Q: What does DFT-HSE06 give for Na3In3GeO8 [R-3m]?
A: The computed band gap is 3.8 eV.

Q: What does r²SCAN+rVV10 give for NaCaBiBr6 [P-31c]?
A: The energy above hull is 7 meV/atom, the cohesive energy is 3.17 eV/atom, the density is 4.27 g/cm³ and the formation energy with spin-orbit coupling is -1.481 eV/atom.

Q: What does r²SCAN shifted to the HSE06 gap give for AuF3 [R-3c]?
A: The refractive index at long wavelengths is 3.39, the electronic permittivity is 11.5, the refractive index at 589 nm is 6.22, the birefringence at long wavelengths is 0.066, the birefringence at 589 nm is 0.143 and the onset of direct absorption at 1 per μm is 2.28 eV.

Q: What does DFT-r2SCAN give for Pd8GaAs2 [Immm] (remark: metallic, and in good metals electrons carry most of the heat)?
A: The bulk over shear modulus is 3.72, the longitudinal sound speed is 4.47 km/s, the transverse sound speed is 1.99 km/s, the mean sound speed is 2.24 km/s, the Debye temperature is 269 K and the minimum lattice thermal conductivity is 0.76 W/(m K).

Task: estimate the DFT-r2SCAN result for HfTa2Mn3 [P4/mmm].
Answer: magnetisation 0.063 T and spin polarisation at Fermi level -59 %

Q: What does r²SCAN+rVV10 give for Cs4Hg3Br10 [I4/mmm]?
A: The absorption of a small sphere in water (400 to 700 nm) is 5.4 μm²/μm³ and the absorption of a small sphere in water (700 to 1350 nm) is 2.5 μm²/μm³.

Task: estimate the DFT-r2SCAN result for Mo2SbSe2 [P21/m].
Answer: unscreened plasma energy of free electrons 2.48 eV, least unscreened plasma energy over polarisations 1.19 eV, lowest plasmon 21.05 eV, sunlight absorbed by an opaque piece 57 %, daylight through a 10 nm film 28 % and width of hyperbolic range 0.14 eV

Q: What does DFT-r2SCAN give for ordered Hf0.5Ti0.5FeCoAl [P-4m2]?
A: The field gradient Vzz (Hf) is -0.016 ×10²¹ V/m², the field gradient's asymmetry (Hf) is 0.00, the quadrupole coupling size (Hf) is 1.32 MHz, the highest NQR line (Hf) is 0.282 MHz, the field gradient Vzz (Ti) is 0.11 ×10²¹ V/m² and the field gradient's asymmetry (Ti) is 0.00.

Task: estimate the DFT-r2SCAN result for NaNbO3 [Pm-3m].
Answer: mean electron effective mass 0.45 m_e

Q: What does DFT-r2SCAN give for Ca6Pb2N [Fm-3m]?
A: The states at the Fermi level is 0.002 per eV per atom.

Task: estimate the r²SCAN shifted to the HSE06 gap result for MgZrN2 [Pnma].
Answer: refractive index at long wavelengths 2.43, electronic permittivity 5.91, refractive index at 589 nm 2.56, birefringence at long wavelengths 0.099, birefringence at 589 nm 0.150 and onset of direct absorption at 1 per μm 2.95 eV

Q: What does r²SCAN+rVV10 give for Tl3Mg2PaTe6 [C2/m]?
A: The nearest neighbours (Mg–Te) is 3.00 Å, the nearest neighbours (Pa–Te) is 3.00 Å and the nearest neighbours (Tl–Te) is 3.41 Å.

Task: estimate the DFT-r2SCAN result for Ba5Ga2Sb [I4/mcm].
Answer: shear modulus 13.8 GPa, Young's modulus 34.6 GPa, Poisson ratio 0.25, density 4.84 g/cm³, hydrostatic bulk modulus 23.1 GPa and universal anisotropy index 0.51

Task: estimate the DFT-r2SCAN result for Ba2LaBiO6 [C2/m].
Answer: electrons per atom (filled shells, Bi 6s) 1.0, band centre from the valence band top (filled shells, Bi 6s) -7.78 eV, electrons per atom (filled shells, Bi 6p) 1.1, band centre from the valence band top (filled shells, Bi 6p) -3.22 eV, electrons per atom (filled shells, O 2p) 5.0 and band centre from the valence band top (filled shells, O 2p) -1.19 eV

Q: What does r²SCAN+rVV10 give for SrSnBi2 [P4/mmm]?
A: The computed band gap is 0.0 eV.

Task: estimate the r²SCAN+rVV10 result for PuO2(OH)2 [C2/m].
Answer: electron mass (along a) 20 m_e